Calculations on the gas-phase reaction WCl5 + SiH3NHSiH3 → W(N(SiH3)2)Cl4 + HCl (second reactant: a molecular model of an imide bridge; surface modeled: silicon nitride) with ωB97M-V//ωB97X-D3(BJ) (ωB97X-V for some structures) (remark: not checked against measurements; strong spin-orbit coupling is left out) yield an activation enthalpy at 298 K (from separated reactants, doublet path) of 22.0 kJ/mol.

With HSE06 on r²SCAN geometries, we obtain for an O atom (neighbours Ga at 1.82 Å (which has 4 O), Zn at 2.00 Å (5 O), In at 2.19 Å (5 O); 2.64 Å from the defect) at an O vacancy (charge +1; the missing O was bonded to 1 Ga and 2 Zn; nearest metals Zn at 1.7 Å, Ga at 1.7 Å, Zn at 2.3 Å, Zn at 2.6 Å and Ga at 3.3 Å) in amorphous phase of In-Ga-Zn-O with 1:3:6 cation stoichiometry (remark: a learned potential made the glass; this form is never the stable one in HSE06) a net s spin on the atom (in its PAW sphere) of 0.004 electrons and a net p spin on the atom (in its PAW sphere) of 0.044 electrons.

With r2SCAN, we obtain for Cl solute at the Σ5(310)[001] STGB in fcc Rh (one solute per 0.91 nm² of GB, occupying the most loosely packed Rh site) (remark: this method missed its lab check) a segregation energy from a substitutional site in bulk Rh (negative if bound) of -1.41 eV.

Calculations on the reaction O-H* + GaMe3 → O-GaMe2* + CH4 (first ligand exchange) on α-cristobalite SiO2(101) with 4.9 single silanols per nm² (1.63 nm² cell) with rev-vdW-DF2//r²SCAN+rVV10 (remark: not checked against measurements) yield an adsorption energy before reaction (negative if bound) of -0.64 eV, a reaction energy (from the separated reactants to the separated products) of -1.39 eV, a reaction energy (from the separated reactants to the separated products, at the best site found) of -1.63 eV, a reaction energy (from the separated reactants to the adsorbed products, before desorption) of -1.53 eV and a desorption energy of the gaseous product of 0.14 eV.

Calculations on the gas-phase reaction NiMe2(cod) → NiMe2 + cod (cod: 1,5-cyclooctadiene) with a collision-limit estimate on CCSD(T)//PBE0-D3(BJ) (remark: not checked against measurements; a ground state's spin is unsure; a large T1 diagnostic) yield a log10 of an upper bound on the high-pressure rate constant in s⁻¹ (200 °C) of -4.2, a log10 of an upper bound on the high-pressure rate constant in s⁻¹ (300 °C) of 0.2 and a log10 of an upper bound on the high-pressure rate constant in s⁻¹ (400 °C) of 3.2.

Calculations on the gas-phase reaction Cr(iPr-amd)3 + H2O → Cr(OH)(iPr-amd)2 + HiPr-amd (iPr-amd: N,N'-diisopropylacetamidinato) with r²SCAN-D4//PBE0-D3(BJ) (remark: not checked against measurements) yield a reaction enthalpy at 298 K of 59.9 kJ/mol.

Calculations on an In atom (bonded to 6 O; to 5 O without the defect; 2.70 Å from the defect) at an O vacancy holding two H (charge 0; as two H on metals; the missing O was bonded to 4 In; nearest metals In at 1.8 Å, In at 2.4 Å, In at 2.5 Å, In at 3.1 Å and In at 3.7 Å) in amorphous In2O3 with r2SCAN (remark: such values missed their lab check, which had only other elements; a learned potential made the glass) yield a quadrupole coupling C_Q of ¹¹⁵In of -222 MHz and a field-gradient asymmetry η of 0.72.

With harmonic transition-state theory on r²SCAN+rVV10//rev-vdW-DF2, we obtain for CCHCH(O)CC(a) → CCCHO(a) + CHC(a) on the ruthenium (10-15) surface (remark: the same calculation in rev-vdW-DF2 missed its lab check on barriers) a log10 of the forward rate constant in s⁻¹ (200 °C) of 3.2, a log10 of the forward rate constant in s⁻¹ (300 °C) of 5.1, a log10 of the forward rate constant in s⁻¹ (400 °C) of 6.5 and a log10 of the backward rate constant in s⁻¹ (300 °C, per site at unit coverages) of -3.6.

Calculations on the band of the bend of SiH bonded to three Si (6 modes per cell) at the reacting site before the step Si-H* + SiMe3(NMe2) → Si-SiMe3* + HNMe2 on hydrogen-terminated silicon (110) with one hydrogen atom on every surface atom (A_cell = 1.3 nm²) with PBEsol (remark: not checked against measurements) yield an infrared intensity (per cell, field normal to the surface) of 2.6 km/mol.

Calculations on the gas-phase dissociation InMeBr → InMe + Br with r²SCAN-D4//ωB97X-D3(BJ) (remark: not checked against measurements) yield a bond dissociation energy at 0 K of 2.51 eV.

Calculations on the reaction Si-F + H2 → Si-H + HF of one molecule with one Si-F bond in fluorosilicate glass (SiOF) with 7% F (modelled as Si36F8O68) (lowest found in a search over such bonds) with PBE0-D3(BJ) on r²SCAN+rVV10 geometries (remark: barely checked against measurements; the glass is a bond-switching model; probably about 0.2 eV too low, to judge by coupled cluster on molecules) yield a transition-state energy (relative to the free gas and the empty glass) of 2.48 eV.

With rev-vdW-DF2, we obtain for CH3N(CH)CH3* → CH3N(CH)CH2* + H* on Ir(111) a C-H distance in the transition state (breaking bond) of 1.42 Å, a magnitude of the transition state's imaginary frequency (rigid slab) of 781 cm-1, a net Bader charge on the adsorbate in the transition state of -0.10 e and a zero-point correction to the forward barrier of -0.15 eV.

With r²SCAN-D4//ωB97X-D3(BJ), we obtain for the CCl3 + Cl⁺ + 2e⁻ channel in the electron ionization of gas-phase CCl4 a thermochemical threshold energy at 0 K of 15.73 eV.

With r²SCAN+rVV10, we obtain for polar orthorhombic Hf0.5Zr0.5O2 (space group 29) with cation-site Sr at 3.12% and compensating O vacancies on 1.56% of the O sublattice ((111) film, in-plane biaxial strain -1%, a single quasi-random Zr16Hf15SrO63 configuration) a volume per cation site of 33.38 Å³, a mean polar displacement of the anions from their fluorite sites of 0.288 Å and a mean in-plane stress (positive if tensile) of -3.8 GPa.

With one-shot HSE06 on r²SCAN+rVV10 orbitals and geometries, we obtain for a freestanding (001)-oriented tetragonal Hf0.5Zr0.5O2 (P42/nmc) thin film with a thickness of 6 cation layers (indices based on a 3.6 × 3.6 × 5.2 Å unit cell, alternating Hf/Zr layers, 2 extra O (peroxo) per 26 Å² on each side) (remark: not checked against measurements; the k-mesh can miss a band edge) an electron affinity (from the bulk band edge, mean of both faces) of 4.08 eV.

With rev-vdW-DF2, we obtain for gaseous TiCl4 (from the crystal with space group P21/c, 4 formula units per primitive cell) a dipole moment of 0.00 D, a lowest harmonic wavenumber of 110 cm-1 and a mean Ti-Cl bond length of 2.179 Å.

With B3LYP-D4/C-PCM, we obtain for the third intermediate in the aqueous cleavage of the Si-O bond of Si(OSiH3)(OH)2-OSiH3 (a cluster model of SiO2) by water (helped by acetic acid) (3 further explicit waters, etchant at 1 mol/L, associative path; at this point: adduct) a Si-O distance (bond to the leaving group) of 1.923 Å.

With HSE06 on r²SCAN+rVV10 geometries, we obtain for the 180° domain wall on (100) in polar orthorhombic (Pca21) Hf0.75Zr0.25O2 (with the tetragonal pattern reversed and the polar layers in register, cations ordered with one Zr in each 12-atom cell) (remark: not checked against measurements) a wall energy of 305.9 mJ/m² and a barrier for the whole wall to move one step (with oxygen crossing the cation plane) of 45.9 mJ/m².

Calculations on a B atom (in B2H6; bonded to 4 H, and to Hf of the surface) of reacted B2H6 (rearranged) on clean (-111) face of HfO2 in the monoclinic phase (adsorbed at an areal density of 0.76/nm²) with HSE06 ΔSCF on r²SCAN+rVV10 geometries (remark: not checked against measurements; other products may be lower) yield a core-level B 1s binding-energy shift (relative to B bonded to 4 H and B in gaseous B2H6) of -3.17 eV.

With r²SCAN+rVV10, we obtain for wurtzite AlN doped with 16.7% Sc on the cation sites (zero stress, one Al40Sc8N48 SQS supercell, best unconstrained minimum-energy path found for switching 48 f.u.) (remark: not checked against measurements) a switching barrier of 76.8 meV per formula unit.

With RPBE//r²SCAN+rVV10, we obtain for the removal of one surface atom as GaCl3(g) on rearranged form of amorphous InGaZnO4 with OH, after replacing 6.9 OH per nm² by Cl (1.16 nm² cell) (remark: not checked against measurements; a rebuilt layer, which a real surface needn't reach; an upper bound; one patch of a glass that a learned potential made) a removal energy (at the easiest site found, with any ligands taken from the surface) of 1.75 eV.

With r²SCAN+rVV10, we obtain for the reaction Si-O + H2O → Si-OH + H-O of one molecule with one Si-O bond in a-SiO2 (1 OH per 6 Si, Si36O75H6 supercell) (one bond chosen for product stability, 1.62 Å long, coordination 4 O at the attacked Si and 2 Si at the leaving O, angle at that O 152°) (remark: this method missed its lab check on reaction energies; the glass is a bond-switching model) a free energy of reaction (each gas at 1 bar, 25 °C) of -0.29 eV, a free energy of reaction (each gas at 1 bar, 400 °C) of 0.35 eV and a free energy of reaction (each gas at 1 bar, 900 °C) of 1.17 eV.

With harmonic transition-state theory on optB88-vdW//rev-vdW-DF2, we obtain for the reaction CNH2* → NH2* + C* on Si/Ti-terminated C54-TiSi2(131) (axes a < b < c) (remark: the same calculation in rev-vdW-DF2 missed its lab check on barriers; the surface itself rearranges) a log10 of the forward rate constant in s⁻¹ (200 °C) of 3.9, a log10 of the forward rate constant in s⁻¹ (300 °C) of 5.6, a log10 of the forward rate constant in s⁻¹ (400 °C) of 6.8 and a log10 of the backward rate constant in s⁻¹ (300 °C, per site at unit coverages) of 2.3.

With r²SCAN+rVV10//rev-vdW-DF2, we obtain for dissociation of adsorbed AlHBr into adsorbed AlBr and an adsorbed H atom on Al-terminated γ-TiAl(110) (remark: the same calculation in rev-vdW-DF2 missed its lab check; no saddle was found on the path; the slab's lower magnetic state isn't used) an energy of the proposed path's top above the adsorbed reactant of 0.09 eV.

With HSE06 on r²SCAN+rVV10 geometries, we obtain for ZrO2:Ge (6.25 cat%) in the monoclinic P21/c phase (film constrained in plane to the (111) net of the polar phase, biaxially strained by 0%, own lowest-energy orientation, alloy modeled by one Zr30Ge2O64 SQS) (remark: not checked against measurements; the monoclinic phase is strongly distorted) a highest filled level relative to the polar Pca21 film's (aligned at the anions) of -0.18 eV and a lowest empty level relative to the polar Pca21 film's (aligned at the anions) of -0.02 eV.

Calculations on Sn_i in orthorhombic nickel monosilicide (Pnma, #62) with optB86b-vdW on r²SCAN geometries (remark: not checked against measurements; it pushes an atom of Ni off its site) yield a solution energy (against bulk Sn) of 4.21 eV.

Calculations on gaseous CHF2CF2 (name: 1,1,2,2-tetrafluoroethyl radical) with r²SCAN-D4//ωB97X-D3(BJ) (remark: this method's mean absolute error is over its lab check's limit) yield an adiabatic electron affinity of 1.37 eV.

With r²SCAN-D4//ωB97X-D3(BJ), we obtain for the gas-phase dissociative ionization e⁻ + SnH3(NMe2) → SnH2(NMe2)⁺ + H + 2 e⁻ (remark: not checked against measurements) a thermochemical threshold energy at 0 K of 9.54 eV.

With r²SCAN+rVV10, we obtain for the antipolar Pbca phase of Hf0.5Zr0.5O2 with 12.5% of the cations replaced by Al, another 6.25% by Ce and 3.12% of the O atoms removed for charge compensation (zero external stress, random alloy modelled by one Hf13Zr13Al4Ce2O62 SQS) a volume per cation site of 32.94 Å³.

With PBEsol, we obtain for (100) cleavage of cubic elemental iron (Im-3m, #229) (interlayer spacing 1.39 Å at the cleavage plane) a rigid separation energy (at a rigid opening of 1.4 Å) of 4.323 J/m², a rigid separation energy (at a rigid opening of 1.9 Å) of 5.133 J/m², a rigid separation energy (at a rigid opening of 2.6 Å) of 5.764 J/m², a rigid separation energy (at a rigid opening of 3.6 Å) of 6.111 J/m² and a rigid separation energy (rigidly separated, far apart) of 6.213 J/m².

Calculations on the gas-phase ion-pair formation e⁻ + GeMe3(NC4H8) → GeMe3⁻ + NC4H8⁺ (rearranged) + e⁻ (ligand: pyrrolidino) with B2GP-PLYP-D3(BJ)//ωB97X-D3(BJ) (remark: not checked against measurements) yield a thermochemical threshold energy at 0 K of 7.31 eV.

With r2SCAN, we obtain for H_i defect in amorphous In-Ga-Zn oxide, cation ratio In:Ga:Zn = 1:3:2 (charge: -1, H–Zn bond: 1.67 Å, H–In bond: 1.81 Å, nearest O to H: 2.48 Å) (remark: a learned potential made the glass; this method's wavenumbers just missed their lab check) a highest harmonic wavenumber of H of 1633 cm-1 and a Bader charge of H of -0.39 e.